DFT results

Within B2GP-PLYP-D3(BJ)//ωB97X-D3(BJ), the process e⁻ + TaO(OH) → TaO + OH⁻ (dissociative attachment, gas phase) (remark: not checked against measurements) is found to have a minimum energy thermochemically required for the reaction at 0 K of 3.21 eV. Within HSE06-D3(BJ)//r²SCAN+rVV10, the reaction Hf(NMe2)4 → HfC8H24N4* (in which the surface's N-Si bond parts; Hf(NMe2)4 = tetrakis(dimethylamido)hafnium) on non-crystalline Si₃N₄ with 4.3 surface NH₂ and 4.3 surface NH per square nanometer (1.16 nm² supercell) (remark: r2SCAN+rVV10 missed its lab check on barriers; its edge-sharing tetrahedra may be unusually reactive; one patch of a glass that a learned potential made; the adsorbed molecule has a nearly broken bond; the slab has a lower form) is found to have a reaction barrier from the adsorbed state of 1.32 eV. Within LAK ΔSCF on r²SCAN geometries, the O atom (of those within 4 Å) whose 1s level changes most at an O vacancy holding one H (charge +1) in In-Ga-O in the amorphous phase (In:Ga at. ratio 3:1) (remark: not checked against measurements; a learned potential made the glass; without the cell's charged background, about 0.2 eV higher per unit of positive charge; some sites include a lasting rearrangement of the glass) is found to have an O 1s XPS binding-energy shift from the element's mean in the defect-free film (12-site average) of 0.04 eV, an E_b(O 1s, lowest of 12 sites) − E_b(O 1s, defect-free film mean) of -0.57 eV, an O 1s core-level shift (CLS) from the mean O 1s BE of the defect-free film, maximum across 12 sites of 0.61 eV, an O 1s core-level binding energy shift relative to the O average in the defect-free film, averaged over the 3 sites bonded to 2 In and 1 Ga of -0.08 eV and an avg. ΔBE(O 1s) (4 sites bonded to 4 In, vs. mean O BE of the defect-free film) of -0.14 eV. the dissociative attachment process e + RuClBr₂ → Br⁻ + RuClBr in the gas phase was studied in r²SCAN-D4//ωB97X-D3(BJ) (remark: not checked against measurements), where its minimum energy thermochemically required for the reaction at 0 K equals -0.96 eV. Within PBE0-D3(BJ)/SMD//B3LYP-D4 with no outer waters, the aqueous conversion of [Cu(C6H4N3)(H2O)4]⁺ (square pyramidal, doublet, ligand bound by 1 ring N) to [Cu(C6H4N3)(H2O)5]⁺ (octahedral, doublet, ligand bound by 1 ring N) (balanced by liquid water; ligand, in any protonation state: benzotriazole) (remark: not checked against measurements) is found to have a ΔG⦵ at 25 °C of 4.0 kJ/mol. Within PBE0-D3(BJ) on r²SCAN+rVV10 geometries, the reaction Si-O + HF → Si-F + H-O of one molecule with one Si-O bond in H-free amorphous silicon oxycarbide with 9 at.% C (Si₄₂C₁₀O₆₄ model) (attack on Si bonded to 3 O and 1 C, cleaving one typical 1.6 Å bond to O that bridges 2 Si at 131°) (remark: the same calculation in r2SCAN+rVV10 missed its lab check on reaction energies; the glass is a bond-switching model; the attacked bond doesn't fully break) is found to have an energy of reaction from the separated gas molecule and glass, negative when energetically favored of 0.72 eV. the reaction WCl(NH₂)(g) + e⁻ → WCl(g) + NH₂⁺(g) + 2e⁻ was studied in r²SCAN-D4//ωB97X-D3(BJ) (remark: not checked against measurements; a ground state's spin is unsure), where its minimum energy thermochemically required for the reaction at 0 K equals 15.16 eV. the gas-phase dissociation Re(O)Me⁺ → ReMe + O⁺ was studied in ωB97M-V//ωB97X-D3(BJ) (remark: not checked against measurements; includes a large, rough spin-orbit shift; a ground state's spin is unsure), where its dissociation energy at 0 K equals 11.68 eV. a single W adatom on Ru(0001) was studied in RPBE (remark: the same calculation in r2SCAN+rVV10 missed its lab check on barriers), where its surface migration energy by the hopping mechanism, easiest direction equals 0.610 eV. A complex of F in an interstitial position and H in an interstitial position in monoclinic HfO₂ (space group P2₁/c) (charge 0, C1 symmetry, local vibrational mode: the highest of 2, mainly a stretch of O-H) was studied in PBEsol at r²SCAN's lattice, where its harmonic frequency equals 3358 1/cm. the gas-phase reaction Rh(CH2CHCHCH2)Cp → Rh(CH2CHCHCH)Cp + H was studied in r²SCAN-D4//PBE0-D3(BJ) (remark: not checked against measurements), where its enthalpy change for the reaction at 298 K equals 392.3 kJ/mol. gaseous PtCl4 (name: platinum tetrachloride) was studied in CCSD(T)//ωB97X-D3(BJ) (remark: not checked against measurements; a ground state's spin is unsure), where its AIE (cation rearranges) equals 10.44 eV. cubic (zinc blende) AlN with 8.33% cation substitution by Zn and 8.33% anion substitution by O (stress-free, Al₄₄Zn₄N₄₄O₄ SQS supercell, one configuration) was studied in LDA (remark: not checked against measurements), where its unit-cell parameter a equals 4.352 Å. Within a collision-limit estimate on r²SCAN-D4//PBE0-D3(BJ), the gas-phase reaction InCl2(SH) → InCl2 + SH (remark: not checked against measurements) is found to have a log10 of an upper bound on the high-pressure rate constant in s⁻¹ at 200 °C of -13.5, a log10 of an upper bound on the high-pressure rate constant in s⁻¹ at 300 °C of -8.1 and a log10 of an upper bound on the high-pressure rate constant in s⁻¹ at 400 °C of -4.3. An O atom (neighbours Ga at 1.84 Å (which has 4 O), Ga at 1.88 Å (4 O), Ga at 1.90 Å (5 O); 2.46 Å from the defect) at interstitial H (charge -1; as H on metal; nearest metals Ga at 1.6 Å, Ga at 2.1 Å, Ga at 3.0 Å, Ga at 3.1 Å and Zn at 3.3 Å) in Ga-Zn-O in the amorphous phase (Ga:Zn at. ratio 5:1) was studied in HSE06 on r²SCAN geometries (remark: such values missed their lab check; a learned potential made the glass; usually not the lowest form at this charge; includes a lasting rearrangement of the glass), where its ¹⁷O quadrupole coupling constant (C_Q) equals 5.91 MHz and its asymmetry η_Q of the quadrupole coupling tensor equals 0.32. Within r²SCAN+rVV10, a C atom (in C9H24HfN3; bonded to 2 H, N and C; one of 3 alike) of the adsorbed product of the step Hf(NEtMe)4 → Hf(NEtMe)3* + NEtMe* on pristine monoclinic ZrO₂(-111) (at a coverage of 0.75/nm²) (remark: the product may have lower forms) is found to have a r(C-H) of 1.10 Å, a r(C-N) of 1.46 Å, a length of the C–C bond of 1.53 Å and a vertical position with respect to the top non-H surface atom prior to adsorption of 2.3 Å. wz-GaN with a cation-site B concentration of 8.33% (ε = 0% (biaxial), (0001) film, Ga₄₄B₄N₄₈ SQS supercell, collective wurtzite-to-wurtzite inversion via the layered-hexagonal geometry) was studied in HSE06 on r²SCAN+rVV10 geometries, where its calculated E_g (at the transition state) equals 3.54 eV. Within r²SCAN+rVV10, a graphene-supported single Nb adatom (remark: this method missed its lab check on metal adatoms; functionals disagree on its spin) is found to have an adsorption energy relative to the free atom (negative = bound) of -1.301 eV. Within r2SCAN, Nb on Ta's site in B-Ta2O5 (space group C2/c) (remark: this charge state isn't settled) is found to have a d_NN(Nb–O) at q = +2 of 1.81 Å and an off-centre displacement of the Nb atom at charge +2 of 0.24 Å. the gas-phase reaction Al(CH3CH(CH3)O)(CH3)2 + cyclo[OSiH2OSiH2OSiH2OSiH2] → Al(OSiH2OSiH2OSiH2OSiH2CH3)(CH3CH(CH3)O)(CH3) (second reactant: a molecular model of a siloxane ring of four Si; surface modeled: silica) was studied in PW6B95-D3(BJ)//ωB97X-D3(BJ) (remark: not checked against measurements; the new group bends back onto the metal, which a surface may not allow), where its molar reaction enthalpy Δ_rH at T = 298 K equals -144.5 kJ/mol. Within a collision-limit estimate on PBE0-D3(BJ), the gas-phase reaction ZrCp(OEt)3 → ZrCp(OEt)2 + OEt (remark: not checked against measurements) is found to have a log10 of an upper bound on the high-pressure rate constant in s⁻¹ at 200 °C of -26.5, a log10 of an upper bound on the high-pressure rate constant in s⁻¹ at 300 °C of -18.3 and a log10 of an upper bound on the high-pressure rate constant in s⁻¹ at 400 °C of -12.5. Within r2SCAN, an O atom (neighbours Zn at 1.94 Å (which has 4 O), Zn at 1.95 Å (5 O), Zn at 1.97 Å (4 O), In at 2.08 Å (6 O)) in non-crystalline In–Ga–Zn oxide with [In]:[Ga]:[Zn] = 1:3:6 (non-defective cell, melt-quench realization 2) (remark: not checked against measurements; a learned potential made the glass) is found to have an O 1s binding energy shift in the initial-state approximation, relative to the O mean in the pristine film of -0.37 eV. The recoil ejection of SiCl from the surface of clean Si(100)-p(2×2) buckled-dimer surface after addition of 3.4 HCl per nm² (SiCl with 3 Si-Si bonds to the surface given 10.13 eV of translational energy straight out along the normal, its Si starting 1.95 Å under the highest atom, single run in a 1.18 nm² cell at 0 K) was studied in r²SCAN molecular dynamics, where its magnetic moment enclosed by the atom-centred spheres of the SiCl at a simulation time of 111.53 fs equals 0.17 Bohr magnetons and its magnetic moment enclosed by the atom-centred spheres of the SiCl at a simulation time of 142.33 fs equals 0.28 Bohr magnetons. Within r²SCAN+rVV10, single Mn atom on free-standing monolayer 1H-WS₂ with a single W vacancy (as adsorbed) (remark: this method missed its lab check) is found to have a d_⊥ from the sheet mid-plane of 0.00 Å.